Q: What does r²SCAN+rVV10 give for CrMo2Se4Te2 (space group Pc)?
A: The calculated SOC-corrected band gap is 0.00 eV.

Q: What does r2SCAN meta-GGA give for FeSc2 (space group C2/m)?
A: The Sc 3d contribution to N(E_F) in states per eV per Sc atom is 0.70 and the Fe 3d contribution to N(E_F) in states per eV per Fe atom is 0.45.

Q: What does r²SCAN+U give for CrO6V2 (space group C2/m)?
A: The volume per atom is 10.6 Å³ per atom.

Q: What does r2SCAN meta-GGA give for O5Os2 (space group C2/c)?
A: The occupation n_5d per Os atom is 5.4, the centre of gravity of the occupied Os 5d states with respect to the top of the valence band is -4.73 eV, the occupation n_2p per O atom is 4.8 and the centre of gravity of the occupied O 2p states with respect to the top of the valence band is -5.20 eV.

Task: estimate the r2SCAN meta-GGA result for Y2NiPd (space group Pmc21).
Answer: 400–700 nm absorption cross section per volume of a sphere in water in the small-particle limit 19 μm²/μm³ and 700–1350 nm absorption cross section per volume of a sphere in water in the small-particle limit 5.8 μm²/μm³

Task: estimate the r²SCAN+rVV10 result for Mn2Rb2S6U (space group C2/m).
Answer: density of states at the Fermi energy including spin-orbit interaction 0.16 per eV per atom

Q: What does r2SCAN meta-GGA give for Nb2Ru5GaB2 (space group P4/mbm)?
A: The mean imaginary part of the interband dielectric function from 800 to 2500 nm is 21.

Q: What does r2SCAN meta-GGA give for KNpO5Rb2 (space group Immm)?
A: The occupation n_4p per Rb atom is 5.9, the centre of gravity of the occupied Rb 4p states with respect to the top of the valence band is -9.85 eV, the occupation n_3p per K atom is 6.0, the centre of gravity of the occupied K 3p states with respect to the top of the valence band is -12.64 eV, the occupation n_6d per Np atom is 1.8 and the centre of gravity of the occupied Np 6d states with respect to the top of the valence band is -3.19 eV.

Q: What does r2SCAN meta-GGA give for YMgRhIn3 (space group Pmma)?
A: The mean Y Bader volume is 18.0 Å3, the mean Mg Bader volume is 6.3 Å3, the mean Rh Bader volume is 25.1 Å3 and the mean In Bader volume is 26.8 Å3.

Task: estimate the r2SCAN meta-GGA result for Ni4TiZn (space group F-43m).
Answer: average Ti Bader charge 1.50 e, average Ni Bader charge -0.42 e and average Zn Bader charge 0.20 e

Task: estimate the r2SCAN meta-GGA result for SrPdSi2 (space group Cmcm).
Answer: second-order elastic constant C11 122 GPa, second-order elastic constant C12 54.2 GPa, second-order elastic constant C13 52.9 GPa, second-order elastic constant C22 138 GPa, second-order elastic constant C23 80.5 GPa and second-order elastic constant C33 140 GPa

Task: estimate the r2SCAN meta-GGA result for NbRu3Y2 (space group Cmmm).
Answer: occupation n_4d per Y atom 2.1, centre of gravity of the occupied Y 4d states with respect to the Fermi energy -2.23 eV, occupation n_4d per Nb atom 3.9, centre of gravity of the occupied Nb 4d states with respect to the Fermi energy -2.89 eV, occupation n_4d per Ru atom 7.4 and centre of gravity of the occupied Ru 4d states with respect to the Fermi energy -2.17 eV